Calculated properties

the reaction Rh(C2H4)2(acac)* → Rh(C2H4)2* + acac* on Rh(211) precovered with 7.3 CO per nm², 1.78 nm² cell, acac: acetylacetonate by harmonic transition-state theory on RPBE//rev-vdW-DF2 (remark: the barrier may be far too high, as the path may not begin at the reactant's lowest pose; a lower path may have been missed; may be too fast, as any rise to the separated fragments isn't counted; the reactant is unbound in this method, so this means little) → log10 of the forward rate coefficient in s⁻¹ at 200 °C -7.1, log10 of the forward rate coefficient in s⁻¹ at 300 °C -3.6, log10 of the forward rate coefficient in s⁻¹ at 400 °C -1.1
*NH2N → *NHN + *H over Ir(100) by harmonic transition-state theory on rev-vdW-DF2 (remark: this method missed its lab check on barriers) → log10 of the forward rate coefficient in s⁻¹ at 200 °C 5.5, log10 of the forward rate coefficient in s⁻¹ at 300 °C 6.7, log10 of the forward rate coefficient in s⁻¹ at 400 °C 7.6, log₁₀(k_−1/s⁻¹), reverse step, per site with θ = 1 for each reacting adsorbate, T = 300 °C 1.1
decomposition of surface-bound HCOOH to surface-bound COOH and H on Ru(0001) with 11.8 coadsorbed F atoms per nm², periodic surface cell of 1.02 square nanometres by harmonic transition-state theory on optB88-vdW//rev-vdW-DF2 (remark: the same calculation in rev-vdW-DF2 missed its lab check on clean surfaces' barriers) → log10 of the forward rate coefficient in s⁻¹ at 200 °C -4.9, log10 of the forward rate coefficient in s⁻¹ at 300 °C -1.9, log10 of the forward rate coefficient in s⁻¹ at 400 °C 0.2, log₁₀(k_−1/s⁻¹), reverse step, per site with θ = 1 for each reacting adsorbate, T = 300 °C 8.4